DFT results

O on the N site (ON) in MoN2Ti in P-3m1 (1 in 18) was studied in WC, where its density of states within about 0.4 eV of the Fermi level equals 0.312 states/eV per atom.
a zinc-blende InP(1 1 0) slab (10.5 Å film) was studied in PBE+D3, where its ionization potential equals 5.18 eV. Experiment gives the (110) surface of InP (F-43m) an ionisation energy of 5.77 eV (single crystal, (110) face, 1x1 surface).